First-principles data

When a stack of 6 MoS2 monolayers in AbA CaC AbA BcB AbA BcB order (stacking notation starts at the bottom, capitals mark anions) is calculated with rev-vdW-DF2 with spin-orbit coupling (remark: not checked against measurements), the share of the valence band maximum on layer 6 from the bottom is 5 %, the conduction band minimum relative to the vacuum above (at 0.56 of the way from Γ to K) is -4.677 eV, the share of the conduction band minimum on layer 1 from the bottom is 12 %, the share of the conduction band minimum on layer 2 from the bottom is 37 %, the share of the conduction band minimum on layer 3 from the bottom is 28 % and the share of the conduction band minimum on layer 4 from the bottom is 13 %.